With r2SCAN+rVV10, we obtain for a neutral H interstitial in CdSn7O8 (space group Pmm2) (32-atom cell) a maximum host-atom displacement of 0.095 Å.

Calculations on the (100) surface of Mg2YIn3 (space group Cmmm) (4.5 Å film) with MS0 (remark: doubtful: it includes the strain energy of another functional's geometry) yield a surface energy per unit area of 0.87 J/m2.